## cubic PdCuZn<sub>2</sub> (Fm-3m)
HISS results
calculated band gap: 0.00 eV

## tetragonal Al<sub>4</sub>NPAs<sub>2</sub> (P-42m), +2% biaxial strain in the (001) plane, other dimensions held
PET-MAD-S 1.6 (machine-learned potential) results
energy relative to the unstrained cell: 9.527 meV/atom
mean in-plane stress, positive in tension: 3.957 GPa

## triclinic KYIn<sub>2</sub>I<sub>2</sub>Cl<sub>4</sub> (P1)
DFT-HSE06 results
density: 3.216 g/cm³
mean distance to the nearest neighbour: 2.840 Å
lattice constant a: 7.498 Å
lattice constant b: 7.996 Å
lattice constant c: 8.448 Å
mean distance from Cl to its nearest neighbour: 2.627 Å

## orthorhombic Ti<sub>2</sub>CSi (Pmn2<sub>1</sub>)
DFT-PBEsol results
formation energy: -0.61 eV per atom

## Y2IrSi (Amm2)
PET-OMat-S (machine-learned potential) results
shear modulus (Hill average): 29.94 GPa
Young's modulus (Hill average): 81.14 GPa
Poisson's ratio (Hill average): 0.355
longitudinal speed of sound in a polycrystal: 4.214 km/s
transverse speed of sound in a polycrystal: 1.999 km/s
elastic Debye temperature: 238.8 K

## monoclinic TiTa<sub>2</sub>VC<sub>2</sub> (Pm)
DFT-PBEsol results
formation energy: -0.62 eV per atom

## tetragonal Nb<sub>2</sub>MoCo (P4/mmm), +3.6% uniaxial strain along [001]
DFT-HSE06 results
net magnetic moment: 0.37 μB per atom

## rhombohedral HgInAsSe (R3m)
DFT-PBEsol results
elastic constant C44: 17.64 GPa
Poisson's ratio (Hill average): 0.331
longitudinal speed of sound in a polycrystal: 3.424 km/s
transverse speed of sound in a polycrystal: 1.722 km/s
elastic Debye temperature: 188.0 K